DFT-HSE06 gives CaZnHg4Se4Te2 (space group Cm) (at 4 GPa) a calculated Eg (direct) of 1.196 eV. BLYP+D3 gives Al2Se2ClBr (space group Cm) a calculated Eg (direct) of 3.313 eV. DFT-r2SCAN gives rhombohedral Pb4SnTe5 (space group R-3m) a calculated Eg (direct) of 0.861 eV. Experiment gives Pb0.8Sn0.2Te (alloy, Fm-3m) a band gap of 0.21 eV (300 K, p-type, electrolyte contact, near-surface region, capacitance-voltage extrapolation). DD-r2SCANH+SOC predicts that tetragonal Ti2ZrNi4Sb4 (space group I-42m) (+4.5% shear strain between [100] and [001]) has a calculated Eg (direct) of 1.251 eV. B3PW91 predicts that Ga2Te3 (space group Imm2) has a calculated Eg (direct) of 1.456 eV. DFT-HSE06 predicts that monoclinic ordered Mg0.2Zn0.8Se0.6Te0.4 (space group Cm) (+2% biaxial strain in the (001) plane, other dimensions held) has a calculated Eg (direct) of 2.079 eV. r2SCAN0 predicts that orthorhombic ordered SrSe0.8Te0.2 (space group Immm) (+3.6% uniaxial strain along [001], other dimensions held) has a calculated Eg (direct) of 3.832 eV. DD-r2SCANH gives K2TiH6 (space group P-62m) (on the lattice of K2HfH6) a calculated Eg (direct) of 4.940 eV. DFT-PBEsol predicts that Li5PS (space group P4/mmm) has a calculated Eg (direct) of 2.008 eV. DD-r2SCANH+SOC gives monoclinic NiS6F2 (space group C2/m) a calculated Eg (direct) of 3.307 eV. LAK gives T2-MgAl2C2 a calculated Eg (direct) of 3.681 eV. DFT (LDA) predicts that Pb4SSe2Te (space group R3m) (at 3 GPa) has a calculated Eg (direct) of 0.230 eV. WC gives tetragonal cesium lead bromide (space group I4/mcm) a calculated Eg (direct) of 1.774 eV. Hartree-Fock predicts that tetragonal BSi2As (space group I-42d) (+1% biaxial strain in the (100) plane, other dimensions held) has a calculated Eg (direct) of 6.077 eV. r2SCAN50 gives Mg5CdO6 (space group Amm2) (on the lattice of Mg5ZnO6) a calculated Eg (direct) of 7.486 eV. DFT-r2SCAN predicts that rhombohedral InBiTe2 (space group R3m) has a calculated Eg (direct) of 0.577 eV.